PBEsol run on Hf2PdS6 (P-1, No. 2) (remark: doubtful) finished: electron effective mass = 0.38 m_e
PBEsol run on Mg8S6TeSe (I-42m, No. 121) finished: electron effective mass = 0.26 m_e
PBEsol+D3 run on Zn6Se5Te (P31m, No. 157) finished: electron effective mass = 0.09 m_e
rVV10 run on YHBrI (P-3m1), sheet, 1 layer finished: electron effective mass = 1.53 m_e